Lu substituting for Zr in rock-salt ZrN (Fm-3m) (1 in 27) was studied in HSE, where its electronic DOS in a window of about ±0.4 eV centered on the Fermi energy equals 0.256 states/eV per atom.
A Si-on-Sb substitution in half-Heusler RuSbZr (1 out of 8) was studied in GGA-PBEsol, where its electronic DOS in a window of about ±0.4 eV centered on the Fermi energy equals 1.121 states/eV per atom.
A two-dimensional (2D) nanosheet of CdSeSnTe (R3m, no. 160) (1-layer-thick film) was studied in r2SCAN+D3(BJ), where its formation enthalpy equals -0.18 eV atom⁻¹.
Within SevenNet-0 (machine-learned potential), the (10-10) surface of TiNb2C (P63/mmc) (13.3 Å film) is found to have a specific surface energy of 2.56 J/m^2.
Neutral interstitial N in Au$_{4}$Ga$_{3}$La$_{2}$Si (P-4m2, no. 115) (30-atom cell, chemical potentials of the pure elements) was studied in PET-MAD-S 1.6 (machine-learned potential), where its formation enthalpy equals -0.01 eV.
Within GGA-PBEsol, a (10-10)-oriented surface of Al$_{3}$CrLa$_{2}$ (P6$_{3}$/mmc, no. 194) (14.8 Å thin film) is found to have a total magnetic moment per atom of 0.45 μB per atom.
NiPd$_{2}$Te$_{6}$ (P-31m, no. 162) was studied in GGA-PBEsol, where its electronic DOS in a window of about ±0.4 eV centered on the Fermi energy equals 0.493 states/eV per atom.
A (100)-oriented surface of MgPt$_{2}$SrTi (I-4m2, no. 119) (4.3 Å thin film) was studied in r²SCAN, where its E$_{vac}$ − E$_{F}$ equals 3.07 eV.
The (100) surface of Ga4AlSb5 (I-4) (19.4 Å film) was studied in r²SCAN, where its IP equals 4.93 eV.
Within HSE, Pd$_{7}$Sn (Fm-3m, no. 225) is found to have an electronic DOS in a window of about ±0.4 eV centered on the Fermi energy of 0.706 states/eV per atom.
Na substituting for K (site 1 of 2) in K3LaBr6 (R-3) (1 in 12) was studied in DSH, where its computed largest gap near E$_{F}$ equals 7.797 eV and its computed energy separation between the highest filled and lowest empty states equals 7.797 eV.
Neutral Sn on the Te site (next to 2 Re and 1 Sn) in Re$_{3}$S$_{4}$SnTe$_{4}$ (R3m, no. 160) (24-atom cell, chemical potentials of the pure elements) was studied in r2SCAN+SOC (remark: doubtful: it includes the strain energy of another functional's geometry), where its formation enthalpy equals 0.93 eV.
Fe$_{5}$GaP (P4/mmm, no. 123) was studied in PBEsol+DMFT, where its maximum PM-phase persistent d-shell moment equals 1.972 μ_B and its largest instantaneous d-shell magnetic moment equals 2.384 μ_B.
Ru$_{4}$Sn$_{4}$Sr$_{3}$ (I-43m, no. 217) was studied in MS-PBEl, where its electronic DOS in a window of about ±0.4 eV centered on the Fermi energy equals 0.677 states/eV per atom.
A neutral S interstitial in Li2CoGeS4 (Pc) (32-atom cell, from the pure elements) was studied in r²SCAN, where its formation enthalpy equals 1.77 eV.
Ta5CdS12 (P31m) (middle pair) was studied in r2SCAN+D3(BJ), where its electronic DOS in a window of about ±0.4 eV centered on the Fermi energy equals 0.320 states/eV per atom.